DFT results

Y3Sc5O4 (space group C2, #5) by GGA-PBEsol => lowest optical phonon frequency at Γ (imaginary shown as negative) 67.02 cm^-1